DFT results

We ran PBE+D3(BJ) on MoSeTe (space group R3m) (+2.4% biaxial strain in the (0001) plane) and found that its calculated minimum direct band gap is 1.155 eV.
When the silver indium gallium sulfide Ag2InGaS4 (space group I-4) is calculated with HSE06@PBE, the calculated minimum direct band gap is 1.661 eV.